Calculations on the gas-phase reaction MnBr2 → MnBr + Br with a collision-limit estimate on CCSD(T)//PBE0-D3(BJ) (remark: not checked against measurements) yield a maximum possible log10 k∞ at 200 °C, k∞ in s⁻¹ of -25.1, a maximum possible log10 k∞ at 300 °C, k∞ in s⁻¹ of -17.8 and a maximum possible log10 k∞ at 400 °C, k∞ in s⁻¹ of -12.7.
Calculations on the reaction AlCl2* → AlCl* + Cl* on Al-terminated Al3Ta(110) with RPBE//rev-vdW-DF2 (remark: this method puts whole depositions too far uphill) yield an energy change of the surface reaction, each species adsorbed on its own of 0.45 eV.
With r2SCAN+rVV10, we obtain for the reaction MoCp2H2 → MoH(C5H5)2* + H* (MoCp2H2 = bis(cyclopentadienyl)dihydridomolybdenum) on clean Mo(110) surface (1.12 nm² cell) (remark: not checked against measurements; the product isn't quite the equation's) a ΔE_rxn (separated reactants → adsorbed products) of -4.38 eV.
Calculations on a free-standing fluorite (Fm-3m) CeO2(111) slab with 6 cation layers (bare) with LDA on r2SCAN+rVV10 geometries (remark: not checked against measurements) yield a surface energy σ (mean of both faces) of 1.0 J/m^2, an energy relative to the bulk cubic (fluorite, Fm-3m) phase of 270.4 meV per cation and an absolute value of the vacuum-level discontinuity across the film of 0.00 eV.
With HSE06, we obtain for the C_O–C_O complex in low quartz (SiO2) (charge +1, spin 1/2, about C1 symmetry, nucleus: O with 2 Si at 1.57 to 1.64 Å, 2.87 Å from the atom with the most spin) (remark: this charge is never the stable one) a p-orbital spin population in the atom's PAW sphere of 0.030 electrons.
With HSE06, we obtain for an O vacancy in the near-interface region of a SiO2/Si3N4 heterostructure (4.1 Å into the amorphous SiO2 from interface 2, at a site bonded to 2 Si) (remark: one site in one model; includes a wider rearrangement of the stack; not converged with the cell's size; this method missed its lab check; includes rebonding) a vertical charge transition level above the VBM of amorphous Si3N4 (charge -1 → -2) of 4.35 eV, a reorganization energy in the final charge state, q = -1 → -2 of 2.17 eV and a ΔQ between the relaxed geometries of charge states -1 and -2 of 19.1 amu^½ Å.
Calculations on (3-aminopropyl)triethoxysilane adsorbed on bare β-Mo2N(001) (coverage 0.69 per nm², intact) with rev-vdW-DF2 (remark: the same calculation in r2SCAN+rVV10 missed its lab check; the surface is metastable, as it has a lower form) yield an E_slab+ads − E_slab − E_ads,free of -2.67 eV.
With r2SCAN with HSE06 band edges, we obtain for the point defect Bi_Pb in tetragonal perovskite PbTiO3 (with the pure elements as reservoirs) (remark: not checked against measurements) a formation energy for EF in the middle of the band gap of 0.25 eV and a favored charge state for the Fermi level at the gap center of 1 e.